Hf₄N₅(001) surface (space group I4/m, #87); r2SCAN; γ_surf: 1.40 J m⁻²
Co2HfAl (space group Fm-3m), (331) surface; r2SCAN; γ_surf: 2.62 J m⁻²
Sc4AlN3 (space group P63/mmc), (10-12) surface; r2SCAN+rVV10; γ_surf: 1.96 J m⁻²
TiMo₃As₄(011) surface (space group Pm, #6); r2SCAN+rVV10; γ_surf: 1.65 J m⁻²
AgZn₂InS₄(105) surface (space group I-4, #82); r2SCAN; γ_surf: 0.60 J m⁻²
Sc₂NiSi(001) surface (space group Amm2, #38), no spin; r2SCAN+rVV10; γ_surf: 1.26 J m⁻²
Ta₈Au(110) surface (space group I4/mmm, #139); r2SCAN; γ_surf: 2.40 J m⁻²
Ta2NbC3 (space group Immm), (010) surface; r2SCAN; γ_surf: 1.66 J m⁻²
TiAs₂O₇(010) surface (space group C2/c, #15); r2SCAN+rVV10; γ_surf: 0.99 J m⁻²
AgCuCdSiTe₄(101) surface (space group I-4, #82), another cut; r2SCAN+rVV10; γ_surf: 0.48 J m⁻²
Rb₂TiSi₆O₁₅(110) surface (space group Cc, #9); r2SCAN; γ_surf: 1.29 J m⁻²
HfTi2 (space group P6/mmm), (21-31) surface; r2SCAN; γ_surf: 2.18 J m⁻²
Cu2HgSnTe3S (space group Cm), (111) surface; r2SCAN+rVV10; γ_surf: 0.46 J m⁻²
HfTiAl(21-30) surface (space group P6₃/mmc, #194); r2SCAN; γ_surf: 2.18 J m⁻²
KCd₂Ge₂(103) surface (space group I4/mmm, #139); r2SCAN; γ_surf: 0.58 J m⁻²
Zr₄Ti₃(10-10) surface (space group P6₃/m, #176); r2SCAN; γ_surf: 1.78 J m⁻²